Simulation summary

[r2SCAN+rVV10] alpha-cristobalite SiO2 (101) surface carrying 4.9 × 10¹⁴ single silanols/cm², band of the C-H stretch of CH2 bonded to C and N (the higher in wavenumber of 2 such; one mode per cell) at the reacting site after the step O-H* + SiMe3(NEt2) → O-SiMe2(NEt2)* + CH4, slab model with a cell area of 1.6 nm² (remark: the product may have lower forms): bond length averaged over the stretching bonds = 1.094 Å, axial component of the bond's Cartesian interatomic force constant = 29.8 eV/Å²
[DFT-PBEsol] clean (100) face of silicon with p(2×2)-ordered buckled dimers, band of the Hf-Cl stretch of Cl bonded to Hf (the higher in wavenumber of 2 such; one mode per cell) at the reacting site before the step HfCl3* → HfCl2* + Cl* (earlier: HfCl4 dissociates at its bond to Cl), slab model with a cell area of 1.2 nm²: bond length averaged over the stretching bonds = 2.292 Å
[rev-vdW-DF2] clean Mo(110), band of the Mo-C stretch of C bonded to three Mo, O and W (the lower in wavenumber of 2 such; one mode per cell) at the reacting site after the step W(CO)6 → W(CO)5* + CO*, slab model with a cell area of 1.1 nm² (remark: the product may have lower forms): bond length averaged over the stretching bonds = 2.282 Å
[r2SCAN+rVV10] β-Si3N4(0001) with 6.0 OH and 6.0 NH per nm², band of the symmetric Hf-Cl stretch of Cl bonded to Hf (one mode per cell) at the reacting site after the step O-H* + HfCl4 → O-HfCl3* + HCl, 1.5 nm² cell (remark: the product may have lower forms): bond length averaged over the stretching bonds = 2.325 Å, axial component of the bond's Cartesian interatomic force constant = 15.0 eV/Å²
[rev-vdW-DF2] hydroxylated m-HfO2(001) with 7.6 bridging OH/nm², band of the antisymmetric Hf-O stretch of O bonded to two Hf and Mo (mixed with the skeletal bend at Mo bonded to Cl and five O; skeletal bend at Hf bonded to seven O; one mode per cell) at the reacting site after the step O-H* + MoO2Cl2 → O-MoO2Cl* + HCl, slab model with a cell area of 1.1 nm² (remark: the product may have lower forms): bond length averaged over the stretching bonds = 2.050 Å
[rev-vdW-DF2] clean Ru(0001), band of the C-C stretch of CH bonded to two C and Ru (mixed with the skeletal bend at Ru bonded to two C and 9 Ru; the 4th highest in wavenumber of 5 such; one mode per cell) at the reacting site after the step RuCp2 → Ru(C5H5)* + C5H5*, slab model with a cell area of 1.0 nm² (remark: the product may have lower forms): bond length averaged over the stretching bonds = 1.467 Å
[rev-vdW-DF2] clean Au(111), band of the symmetric C-H stretch of CH3 bonded to N (2 modes per cell) at the reacting site after the step SiMe3(NMe2) → SiMe3* + NMe2*, slab model with a cell area of 1.2 nm² (remark: the real surface's full reconstruction is left out; the product may have lower forms): bond length averaged over the stretching bonds = 1.107 Å
[r2SCAN+rVV10] bare Ir(111), band of the antisymmetric Ir-C stretch of CH2 bonded to two Ir (one mode per cell) at the reacting site after the step Me* → CH2* + H* (earlier: Me is adsorbed alone), 1.0 nm² cell (remark: other bonds also changed, which the equation doesn't show; the product may have lower forms): bond length averaged over the stretching bonds = 2.071 Å, axial component of the bond's Cartesian interatomic force constant = 8.4 eV/Å²